First-principles data

Crystal; Symmetry; Functional; Remark; Energy of formation [eV per atom]
WNiIrCo; Ama2; MACE-MPA-0 (machine-learned potential); -; -0.2
Cu6Ag; R-3; TM; doubtful: it includes the strain energy of another functional's geometry; 0.1
Sc2MoSi2; P4/mbm; SevenNet-0 (machine-learned potential); -; -0.7
Zn2Li2Rb2Te3S; C2; MACE-MPA-0 (machine-learned potential); -; -0.9
TaSe4; P4/mcc; PBEsol; -; -0.5
Ba2SiTe4; Ama2; PBEsol; -; -1.1
Cd2ZnCo6Si3; Cmmm; r2SCAN+rVV10; -; -0.2
Al2Ir6B; Fm-3m; r²SCAN; -; -0.4
Bi2FeF8; C2/m; r2SCAN+rVV10; -; -2.6
In4P3As; P3m1; r²SCAN; -; -0.4
GaNi3Y4; Pmm2; PBEsol; -; -0.5
NaLi2LaP2; P-3m1; PBEsol; -; -0.9